Calculated properties

r2SCAN+rVV10 run on amorphous SiO2, one Kr atom, at one cell's bottleneck, in a ring of 9 Si and 9 O atoms, centred 2.58 Å from the nearest atom of the undisturbed glass, closest contact Kr to O 2.84 Å (remark: a learned potential made the glass) finished: length of the hop over the barrier = 6.7 Å, largest net move of an atom of the glass in the hop over the barrier = 0.2 Å, barrier of that single hop from its shallower side (at coarser settings) = 0.17 eV, barrier of that single hop from its deeper side (at coarser settings) = 0.63 eV
rev-vdW-DF2 run on decomposition of adsorbed SiH2OCH(CH2N(CH3)2)(CH3) to adsorbed SiHOCH(CH2N(CH3)2)(CH3) and adsorbed H over Ni-terminated δ-Ni2Si(100) (indexed with b < a < c) (remark: this method missed its lab check) finished: activation barrier from the adsorbed reactant = 0.32 eV
transition-state theory on optB88-vdW//r2SCAN+rVV10 run on clean Ru(0001) surface, reaction Ru(EtCp)(NC4H4) → Ru(EtCp)* + NC4H4* (Ru(EtCp)(NC4H4) = (ethylcyclopentadienyl)(pyrrolyl)ruthenium) at a full inhibitor layer of bis(dimethylamino)dimethylsilane (bound by SiMe2(NMe2)2 → SiC6H17N2* + ½ H2; 1.9 per nm²), less one molecule per cell,, 1.57 nm² supercell, gas pressure 10 Pa (remark: not checked against measurements; an unconfirmed saddle; with estimated vibrations) finished: Arrhenius activation energy of the reaction from the adsorbed state (250 °C) = 1.42 eV, log10 of the rate constant of the reaction from the adsorbed state in s⁻¹ (250 °C) = -0.6, log10 of the reverse rate constant in s⁻¹ (250 °C) = -9.4, log10 of the reaction probability per collision (250 °C) = -3.2
DFT (r2SCAN) run on ZnInGaO4 (R3m), interstitial Ar finished: Bader charge of the Ar atom (defect charge +2) = 0.00 e, Bader charge of the Ar atom (defect charge 0) = -0.06 e
DFT (LDA) run on Ta,N-codoped polar orthorhombic Hf0.5Zr0.5O2 (Pca2₁) with Ta on 3.12% of cation sites and N on 1.56% of anion sites, 0 GPa, one Zr16Hf15TaO63N quasirandom supercell, spatially uniform +P to −P switching, tetragonal pathway (remark: the same calculation in r2SCAN+rVV10 missed its lab check; real films switch at far lower fields) finished: intrinsic coercive field from the path's steepest slope (forward) = 14.4 MV/cm, intrinsic coercive field from the path's steepest slope (backward) = 14.7 MV/cm
r2SCAN+rVV10 run on isolated Pd atom on suspended defect-free graphene, strained 4% biaxially in tension, at the site where it adsorbs finished: Bader charge of Pd = 0.23 e, Hirshfeld moment of Pd = 0.00 μB, net spin moment = 0 μB, shortest Pd-C distance = 2.13 Å
PBE0-D3(BJ)//ωB97X-D3(BJ) run on gas-phase ion-pair formation e⁻ + WCl5(SMe2) → WCl5⁻ + Me2S⁺ + e⁻ (remark: not checked against measurements) finished: thermochemical threshold energy at 0 K = 6.17 eV
transition-state theory on RPBE//r2SCAN+rVV10 run on otherwise clean Si(001)-2×1, with its top layer of Ge, reaction SiHCl* → SiCl* + H* (decomposition of an adsorbed fragment; the group's H moves to a surface Ge atom that is bonded to its site) bridging neighbouring atoms of two dimers in one row (Ge and Ge), 2.36 nm² cell (remark: r2SCAN+rVV10 missed its lab check on barriers; a state with two lone dangling bonds may have a lower, spin-polarized form) finished: log10 of the rate constant of crossing the barrier in s⁻¹ (from the start of the path, 400 °C) = 7.4, log10 of the rate constant of crossing the barrier in s⁻¹ (from the start of the path, 600 °C) = 8.8, log10 of the rate constant of crossing the barrier in s⁻¹ (from the start of the path, 800 °C) = 9.7, log10 of the rate constant of crossing the barrier in s⁻¹ (from the start of the path, 1000 °C) = 10.3
RPBE run on interstitial H at the (113) TB in C54-type TiSi2, one solute atom per 0.72 nm², Miller indices for the setting with short a, intermediate b and long c (remark: not checked against measurements) finished: segregation energy from an interstitial site in bulk TiSi2 (negative if bound) (most stable site) = -0.57 eV
B3LYP-D4/C-PCM run on second intermediate in the aqueous cleavage of the Si-O bond of Si(OSiH3)3-OH (a cluster model of SiO2) by HF with acetic acid, 3 further explicit waters, etchant at 1 mol/L, its parts already together, associative path; at this point: adduct finished: Si-O distance (bond to the leaving group) = 1.883 Å, Si-F distance (new bond) = 1.722 Å, angle between the new bond and the bond to the leaving group = 178 degrees
hybrid DFT (HSE06) run on one added water molecule (whole or as two hydroxyls) in amorphous In-Zn oxide (In:Zn = 1:2) (remark: a learned potential made the glass; not checked against measurements, and a related check on crystals missed) finished: standard deviation over sites beside voids of the energy as two hydroxyls less that as the whole molecule = 0.41 eV
HSE06 on r2SCAN geometries run on amorphous InGaZnO_x (In/Ga/Zn molar ratio 4/1/1), O atom (bonded to 2 In and 1 Ga; 2.44 Å from the defect) at an O vacancy (charge 0; the missing O was bonded to 3 In and 1 Ga; nearest metals Ga at 1.5 Å, In at 1.8 Å, In at 2.3 Å, In at 2.8 Å and In at 3.8 Å) (remark: such values missed their lab check; a learned potential made the glass) finished: quadrupole coupling C_Q of ¹⁷O = 5.36 MHz
ωB97M-V/SMD//B3LYP-D4 run on acid hydrolysis reaction [B(OH)F2–F]⁻(aq) + H3O⁺(aq) (B–F cleavage), explicit solvation by 3 extra waters, 1 molar etchant, dissociative channel (remark: this method missed its lab check; no saddle was found, so a constrained structure stands in for it) finished: Gibbs energy of the second transition state relative to the separated reactants (B-O forms, 25 °C) = 72.7 kJ/mol
ωB97M-V//ωB97X-D3(BJ) run on gas-phase decomposition of the Pd(OH)2⁻ anion to OH⁻ and neutral Pd(OH) (remark: not checked against measurements) finished: dissociation energy at 0 K = 3.08 eV
DFT (PBEsol) run on LuSi (Cmcm), exchange of a host Lu atom with a neighboring Lu vacancy, migration path of 3.58 Å, initial-to-final site vector (-0.5, 0.22, -0.5) in crystal coordinates (remark: not checked against measurements) finished: energy barrier = 2.27 eV
r2SCAN on HSE06 geometries run on monoclinic ZrO2 (P21/c), C on O's site, charge -1, spin 1/2, on the O site with 4 Zr at a mean 2.21 Å, about C1 symmetry, nucleus: O with 4 Zr at 2.14 to 2.32 Å, 2.69 Å from the atom with the most spin (remark: this charge is never the stable one) finished: quadrupole coupling eQVzz/h of ¹⁷O = -0.85 MHz, net spin on the atom (in its Voronoi cell) = 0.037 electrons
DFT (PBEsol) run on a 6-atom Ta cluster on bare TaC(100), lowest form found, unreacted with the surface (remark: the same calculation in r2SCAN+rVV10 missed its lab check; a larger cell may hold a lower, longer shape) finished: binding energy per atom against isolated adatoms (positive if bound) = 1.97 eV, energy to detach one atom as an isolated adatom = 2.92 eV, energy per atom relative to the bulk metal = 1.18 eV, binding energy per atom against free atoms (positive if bound) = 7.75 eV, energy to split into adsorbed clusters of 4 and 2 atoms = 2.14 eV
rev-vdW-DF2 run on CH3C(CH3)NCCH3* → CH3C(CH2)NCCH3* + H* on the Si-terminated CoSi2(111) surface (remark: not checked against measurements) finished: reaction energy (each species adsorbed separately) = 0.18 eV
LC-ωPBE-D3(BJ)/SMD//B3LYP-D4 run on aqueous cleavage of the Si-H bond of Si(SiH3)(CH3)(OH)-H (a cluster model of silicon with carbon) by HF2⁻, 3 extra explicit H2O, [etchant] = 1 M, associative pathway (remark: this method missed its lab check) finished: Gibbs energy barrier at 25 °C (largest rise from the reactants or any minimum reached first) = 69.3 kJ/mol, log10 of the Eyring rate per bond in s⁻¹ (25 °C, 1 mol/L of etchant) = 0.7
HSE06 on r2SCAN geometries run on amorphous InGaZnO_x (In/Ga/Zn molar ratio 2/3/1), interstitial H (charge 0; as H on metal; nearest metals Zn at 1.8 Å, Ga at 2.6 Å, Ga at 2.7 Å, Ga at 2.9 Å and Zn at 3.1 Å) (remark: not checked against measurements; a learned potential made the glass; this form is never the stable one in HSE06) finished: standard deviation of the whole ESR pattern from In, Ga and H hyperfine splittings = 19.7 mT, standard deviation of the whole ESR pattern from In, Ga and H hyperfine splittings (without the nucleus that adds most) = 2.1 mT, participation ratio of the spin (as a share of a cell of about 170 atoms) = 0.026
r2SCAN with a full core hole run on amorphous InGaZnO_x (In/Ga/Zn molar ratio 3/1/2), O atom (of a hydroxyl; neighbours Zn at 1.94 Å (which has 4 O), Zn at 2.11 Å (4 O), In at 2.30 Å (6 O); H at 0.975 Å; 0.98 Å from the defect) at interstitial H (charge +1; as a hydroxyl; nearest metals Zn at 2.3 Å, Zn at 2.5 Å, Zn at 2.5 Å, In at 2.6 Å and In at 2.7 Å), broadening width 1 eV, energies corrected to reproduce the experimental peak in ZnO (remark: such values missed their lab check; a learned potential made the glass) finished: onset of the O K-edge absorption (where the cross-section reaches 0.25 Mb) = 533.86 eV, centroid of the O K-edge absorption (over 528 to 548 eV) = 539.23 eV, peak energy of the O K-edge absorption (1st of 3 peaks) = 535.9 eV, peak energy of the O K-edge absorption (2nd of 3 peaks) = 537.2 eV, peak energy of the O K-edge absorption (3rd of 3 peaks) = 539.3 eV
PBE0-D3(BJ)//ωB97X-D3(BJ) run on gas-phase dissociative ionization e⁻ + GeMe(vinyl) → Ge(vinyl)⁺ + CH3 + 2 e⁻ (remark: not checked against measurements) finished: thermochemical threshold energy at 0 K = 9.57 eV
G0W0 from r2SCAN + r2SCAN relaxation energies run on α-Si3N4 (P31c), vanadium-for-Si substitution, substitutional on Wyckoff letter c (multiplicity 6), nitrogen coordination number 4, mean neighbour distance 1.74 Å (remark: less sure for a partly filled d or f shell; the host's gap may be too narrow; not converged with the cell's size; not checked against measurements) finished: transition level above valence band (+1/0) = 1.95 eV
LAK on r2SCAN geometries run on amorphous InGaZnO_x (In/Ga/Zn molar ratio 10/1/1), Zn atom (bonded to 4 O; 3.91 Å from the defect) at an O vacancy (charge 0; the missing O was bonded to 3 In; nearest metals In at 1.5 Å, In at 1.9 Å, In at 2.6 Å, In at 3.0 Å and In at 3.5 Å) (remark: such values missed their lab check; a learned potential made the glass) finished: quadrupole coupling C_Q of ⁶⁷Zn = 19.8 MHz
PBE0-D3(BJ)//ωB97X-D3(BJ) run on gas-phase dissociative ionization e⁻ + Ga(CH2tBu)Cl2 → GaCl2 + CH2tBu⁺ (rearranged) + 2 e⁻ (remark: not checked against measurements) finished: thermochemical threshold energy at 0 K = 9.46 eV
detailed balance with unit sticking on RPBE//rev-vdW-DF2 run on CH3NCCH2 adsorbate on a Sc/Si-terminated ScSi(010) slab (bulk axes c < a < b) (remark: the same calculation in rev-vdW-DF2 missed its lab check on binding energies) finished: log10 of the desorption rate constant in s⁻¹ (200 °C) = 1.7, log10 of the desorption rate constant in s⁻¹ (300 °C) = 4.6, log10 of the desorption rate constant in s⁻¹ (400 °C) = 6.6
ωB97M-V//ωB97X-D3(BJ) run on the gas-phase dissociation HfHCl2⁺ → HfCl2⁺ + H (remark: not checked against measurements) finished: dissociation energy at 0 K = 3.01 eV
CCSD(T)//ωB97X-D3(BJ) run on gas-phase ion-pair formation e⁻ + GaH3(PMe3) → GaH3⁻ + PMe3⁺ + e⁻ (remark: not checked against measurements) finished: thermochemical threshold energy at 0 K = 8.55 eV
r2SCAN with HSE06 band edges run on monoclinic Ga2O3, P-for-O substitution (PO), 4i Wyckoff site, 3 Ga neighbours, mean distance 1.87 Å, chemical potentials set to the elemental phases (remark: not checked against measurements) finished: formation energy with Fermi level in mid gap = 5.07 eV, most stable charge with Fermi level in mid gap = 1 e
r2SCAN-D4//PBE0-D3(BJ) run on gas-phase reaction Al(acac)3 + HF → AlF(acac)2 + Hacac, acac: acetylacetonato (remark: not checked against measurements) finished: reaction enthalpy at 298 K = 16.6 kJ/mol
DFT (r2SCAN) run on RuAl (Pm-3m), free-standing 1.05 nm thick (110) film, 5 atomic layers, with 7.9 N atoms/nm² adsorbed in an ordered layer on the top face (remark: magnetic here, unlike the bulk, perhaps spuriously; functionals differ widely on its moments) finished: largest atomic magnetic moment = 0.44 μB, lowest atomic magnetic moment (negative if opposed to the largest) = -0.02 μB, net sum of the atomic magnetic moments (per 11-atom cell) = 0.74 μB
r2SCAN+rVV10 run on bare Pt(111), reaction MoCl5 → MoCl4* + Cl* at a full inhibitor layer of 3-hexyne (bound by hexyne → C6H9* + ½ H2; 3.0 per nm²), less one molecule per cell,, 1.67 nm² cell (remark: not checked against measurements; an unconfirmed saddle) finished: transition-state energy (relative to the separated reactants) = -1.49 eV, activation barrier (from the adsorbed state) = 0.59 eV, shift of the transition-state energy by the inhibitor (inhibited less uninhibited surface, each at its best site) = 1.62 eV